Calculated properties

With MACE-MPA-0 (machine-learned potential), we obtain for a neutral Hg-on-Te antisite (next to 3 Cd and 1 Hg) in CdHgSeTe (P3m1) (32-atom cell, from the pure elements) an E_f of 1.71 eV.

Calculations on a neutral Mo vacancy (next to 6 S) in Mo2V2S5Te3 (P3m1) (36-atom cell, from the pure elements) with MACE-MPA-0 (machine-learned potential) (remark: doubtful: it includes the strain energy of another functional's geometry) yield an E_f of 4.74 eV.